Calculated properties

According to the study of a defect in HSE06 (on r2SCAN's structures), vanadium on the Si site in 2H-silicon carbide has a donor ionisation energy E<sub>C</sub> − E<sub>D</sub> calculated with HSE06 of 2.12 eV, an E<sub>A</sub> − E<sub>VBM</sub> of the defect (HSE06) of 1.87 eV and a deepest defect level from the nearest band edge (HSE06) of 1.29 eV.